Formula, Symmetry, Theory, Real permittivity ε′ at 633 nm, Imaginary part of the relative permittivity at 633 nm
SrZnSn, P63/mmc, DFT (r2SCAN), 3.2, 30